crystal & case & functional & remark & result \\
\hline
HBr adsorbed on the clean β-Si3N4(0001) surface & undissociated, 0.67 molecules/nm² & r2SCAN+rVV10 & the surface is metastable, as it has a lower form; at best metastable, as a reacted form is lower in r2SCAN+rVV10 & deformation energy of the surface 0.16 eV; adsorbate distortion energy 0.01 eV; adsorbate-slab interaction energy, excluding deformation energies -1.04 eV; nonlocal vdW term of the adsorption energy -0.18 eV; change in zero-point energy upon adsorption 0.07 eV; highest harmonic wavenumber of the adsorbate 2457 cm^-1 \\
SiMe3(OEt) adsorbed on bare Mo(110) & undissociated, 0.89 molecules/nm² & r2SCAN+rVV10 & - & deformation energy of the surface 0.11 eV; adsorbate distortion energy 0.21 eV; adsorbate-slab interaction energy, excluding deformation energies -1.45 eV; nonlocal vdW term of the adsorption energy -0.66 eV \\
HNEt2 adsorbed on bare cubic TaN(100), distorted & undissociated, 0.65 molecules/nm² & r2SCAN+rVV10 & the thin slab distorts; the surface is metastable, as it has a lower form & deformation energy of the surface 0.14 eV; adsorbate distortion energy 0.16 eV; adsorbate-slab interaction energy, excluding deformation energies -1.90 eV; nonlocal vdW term of the adsorption energy -0.51 eV \\
SiMe3(NHSiMe3) adsorbed on amorphous HfO2 with 6.7 OH per nm² & undissociated, 0.84 molecules/nm² & r2SCAN+rVV10 & one small patch, and a learned potential made the glass & deformation energy of the surface 0.09 eV; adsorbate distortion energy 0.06 eV; adsorbate-slab interaction energy, excluding deformation energies -1.25 eV; nonlocal vdW term of the adsorption energy -0.61 eV \\